At the PBEsol+D3 level, ordered In0.25Ga0.75P0.75As0.25 (space group Amm2) shows a volume per atom of 22.0 Å³/atom. According to GGA-PBEsol, BeGe2MgP4 (space group I-4) (biaxial ε_∥ = +1%, (110) plane) (remark: without LO-TO splitting) has a highest phonon wavenumber at q = 0 (without LO–TO splitting) of 523 cm-1. At the r2SCAN+D3(BJ) level, ordered Ba0.5Sr0.5CaOTe (space group P3m1) shows a volume per atom of 29.1 Å³/atom. According to GGA-PBEsol, ordered InP0.25As0.75 (space group I-42m) has a calculated band gap E_g of 0.00 eV. According to HSE06 hybrid DFT, InGa3TiSb5 (indium gallium titanium antimonide) (space group R3m) (at the lattice parameters of InGa3AlSb5) (remark: doubtful: the run may have ended in a false, metastable or unconverged electronic or spin state) has a calculated band gap E_g of 0.00 eV. According to GGA-PBEsol, the Nb-V-Pt-Zn compound NbVPt3Zn (space group I4/mmm) has an incompressibility of 236 GPa. According to mTASK, BrCl2Cs3 (space group P-3m1) has a calculated smallest valence-to-conduction band gap at the same k-point of 8.529 eV. According to PET-OMat-S (machine-learned potential), GeNiSi (space group F-43m) (remark: without LO-TO splitting) has a highest phonon wavenumber at q = 0 (without LO–TO splitting) of 253 cm-1. According to HSE06 hybrid DFT, InTaO4 (indium tantalate) (space group I41/a) (at the lattice parameters of BiTaO4) has a calculated band gap E_g of 3.79 eV. At the DFT-LDA level, TaCuGe2 (tantalum copper germanide) (space group P4/mmm) shows an E_f of 0.02 eV atom⁻¹. According to r2SCAN-L, the Nb-Ni-Ga compound NbNi4Ga (space group C2/m) has a N(E) within ~0.2 eV of E_F of 0.683 states/eV per atom. At the MACE-MPA-0 (machine-learned potential) level, the V-Co-Ni compound V10CoNi (space group C2/m) shows an E_f of -0.08 eV atom⁻¹.